O-covered Ir(111) (0.25 ML, fcc sites, 2×2), C atom (in C2H6ClSi; bonded to 3 H and Si; one of 2 alike) of reacted SiMe2Cl2 (split into C2H6ClSi (on Ir and O) and Cl (on Ir)), coverage = 0.98/nm2 / r2SCAN ΔSCF on r2SCAN+rVV10 geometries (remark: its lab check passed, but had no case like this; other products may be lower) / C 1s BE (vs. E$_F$, one-point calibration to experiment): 283.58 eV
cubic BAs, hydrogen at an interstitial site (H$_{i}$), net magnetization 1 μB (q = 0), 0 μB (q = -1), metastable geometry for q = 0 / r²SCAN / mass-weighted displacement ΔQ between charge states 0 and -1: 1.84 amu^½ Å / peak atomic displacement for the 0/-1 charge-state pair: 0.41 Å